DFT (r2SCAN) gives Fe5Ni4Si18 (I4/mmm) a resistivity times mean free path of 13.7 10⁻¹⁶ Ω m², a resistivity times mean free path, along the best axis of 13.2 10⁻¹⁶ Ω m², a resistivity times mean free path, along the worst axis of 15.0 10⁻¹⁶ Ω m² and a spin polarisation of the current, negative for the minority spin of 0.00 %.

DFT (r2SCAN) gives orthorhombic Sr3Ti3O8 (#47) a resistivity times mean free path of 32.3 10⁻¹⁶ Ω m², a resistivity times mean free path, along the best axis of 19.1 10⁻¹⁶ Ω m², a resistivity times mean free path, along the worst axis of 74.7 10⁻¹⁶ Ω m² and a spin polarisation of the current, negative for the minority spin of 26 %.